Computed values

Compound & Symmetry & Functional & Hole conductivity effective mass (directional harmonic mean) [m_e] \\
\hline
Sn2Sb2Te5 & P-3m1 & mBEEF & 0.121 \\